First-principles data

O interstitial in 1:1:2 (In:Ga:Zn) amorphous In-Ga-Zn oxide, charge -1, with O bonded to Ga at 2.00 Å, Zn at 2.05 Å, In at 2.26 Å
functional: r2SCAN
remark: a learned potential made the glass
net atomic charge of that O from Bader analysis: -1.08 e

H2S adsorbed on bare α-Al2O3(1-102), coverage 0.82 per nm², intact
functional: rev-vdW-DF2//r2SCAN+rVV10
remark: not checked against measurements; at best metastable, as a reacted form is lower in r2SCAN+rVV10
binding energy to the surface (negative if bound): -0.76 eV